Q: What does PET-MAD-S 1.6 (machine-learned potential) give for the (1 1 0) facet of B2 MgAu (space group #221) (film thickness 14.0 Å)?
A: The surface energy γ is 1.0 J m-2.

Task: estimate the PBEsol result for molybdenum-site vanadium in rhombohedral W4Mo (space group #166) (1 of 7 replaced).
Answer: ΔE_sub -0.4 eV

Q: What does PBE give for the (1 0 0) facet of orthorhombic Sn2SiGe3 (space group #44) (slab thickness 6.3 Å, H-passivated) (remark: doubtful: it includes the strain energy of another functional's geometry)?
A: The E_surf with the bulk solid and H2 molecules as reference states is 0.326 J m-2.

Q: What does WC give for a neutral Nb interstitial in ilmenite-type LiNbO3 (space group R-3) (40-atom cell, from the pure elements) (remark: doubtful: it includes the strain energy of another functional's geometry)?
A: The defect formation energy is 1.8 eV.

Q: What does PBE give for a neutral silicon vacancy (site 2 of 3) in monoclinic Sn2GeSi3N8 (space group #6) (28-atom simulation cell, with respect to the elemental phases)?
A: The defect formation energy is 9.0 eV.

Q: What does rVV10 give for rock-salt HfN (space group Fm-3m)?
A: The density of states N(E) averaged over approximately E_F ± 0.4 eV is 0.293 states/eV per atom.

Q: What does PBE give for the (0 0 1) facet of Rh (film thickness 3.8 Å) (remark: doubtful: it includes the strain energy of another functional's geometry)?
A: The surface energy γ is 2.4 J m-2.

Task: estimate the r2SCAN result for the (1 1 0) facet of tetragonal Fe3MnPtNi (space group #99) (film thickness 3.6 Å).
Answer: net magnetic moment μ 2.4 μ_B/atom

Task: estimate the LDA result for a slab model of the (100) surface of Ni2GeSi (approximately 9 Å thick, with Sn on the outermost Ge sites).
Answer: average nearest-neighbour interatomic distance 2.311 Å, geometric thickness (center to center of the outermost atoms) 8.671 Å and distance from a substituted site to the nearest host atom in the film 2.535 Å

Q: What does PBEsol give for the (1 1 1) facet of L12 Mg3Sn (film thickness 7.7 Å) (remark: doubtful)?
A: The density of states N(E) averaged over approximately E_F ± 0.2 eV is 0.440 states/eV per atom.

Task: estimate the optB86b-vdW result for the (0 1 0) facet of pyrite-type PdSe2 (film thickness 6.3 Å).
Answer: density of states N(E) averaged over approximately E_F ± 0.2 eV 0.255 states/eV per atom

Q: What does PBEsol give for the (0 0 1) facet of ScAlO3 perovskite (space group #62) (film thickness 9.9 Å)?
A: The computed energy band gap is 3.5 eV.

Q: What does LDA give for the (1 1 0) facet of cubic TaC (space group #216) (film thickness 5.0 Å)?
A: The E_vac − E_F is 4.3 eV.
In the lab, TaC (Fm-3m) shows a work function of 3.8 eV.

Q: What does PBE give for rhombohedral MgLa2TiO6 (space group #148)?
A: The computed energy band gap is 3.4 eV.

Q: What does PBEsol give for a neutral selenium vacancy in a sheet of GeSb2SeTe3 (28-atom simulation cell, with respect to the elemental phases) (remark: doubtful: it includes the strain energy of another functional's geometry)?
A: The defect formation energy is 1.8 eV.

Task: estimate the PBE result for trigonal TaWSi2C4 (space group #156).
Answer: cell length a 3.177 Å and length of lattice vector c 11.05 Å

Q: What does PBE0@PBE give for a two-dimensional crystal of monoclinic HfZrSe4 (space group #12) (3-layer) (remark: doubtful: the step to a band edge, which was taken from another method's bands, may not hold here)?
A: The IP is 6.2 eV.

Q: What does PBEsol give for a slab model of the (001) surface of YSb (around 9 Å in thickness)?
A: The density of states N(E) averaged over approximately E_F ± 0.2 eV is 0.133 states/eV per atom.

Q: What does PBEsol give for the (11-20) facet of hexagonal MoP (film thickness 8.0 Å)?
A: The density of states N(E) averaged over approximately E_F ± 0.2 eV is 0.917 states/eV per atom.

Task: estimate the PBE result for the (1 1 0) facet of cubic MoCoSi (space group #216) (film thickness 9.8 Å).
Answer: computed energy band gap 0.0 eV

Q: What does PBE give for the (11-20) facet of trigonal In2CO (space group #156) (film thickness 3.7 Å)?
A: The CBM depth below vacuum is 4.8 eV.

Q: What does RPBE+D3 give for the (0 0 1) facet of CrB-type BaPb (space group #63) (film thickness 14.4 Å) (remark: doubtful: it includes the strain energy of another functional's geometry)?
A: The surface energy γ is 0.5 J m-2.

Task: estimate the PBEsol result for monoclinic Ti2SiGe (space group #12).
Answer: minimum interatomic distance 2.572 Å

Q: What does PBEsol give for the (0 0 1) facet of orthorhombic CoNi2Si6 (space group #71) (film thickness 5.7 Å)?
A: The surface energy γ is 1.7 J m-2.